Computed values

| compound | symmetry | functional | static permittivity |
|---|---|---|---|
| LuMgCuAs2 | P3m1 | hybrid DFT (HSE06) | 20.3 |